Calculations on a (11-20)-oriented Ge4Si3C surface (R3m, no. 160) (slab thickness = 7.5 Å) with DFT (PBEsol) yield a surface energy per unit area of 0.77 J/m^2.
Calculations on a (1 1 0)-oriented TiNbSi4 surface (F222, no. 22) (slab thickness = 8.4 Å) with rev-vdW-DF2 yield a D(E) averaged from about 0.2 eV below to about 0.2 eV above EF of 0.464 states/eV per atom.
Calculations on Ti3SnO8 (R-3, no. 148) with PBEsol+U yield a calculated electronic band gap of 2.03 eV.
Calculations on Sb_Te (next to 2 Cd and 2 Hg) in CdHgSTe (P2, no. 3) (1 of 6 replaced) with PBE+D4 yield a calculated width of the largest electronic gap close to EF of 0.381 eV and a calculated electronic gap between occupied and empty levels of 0.000 eV.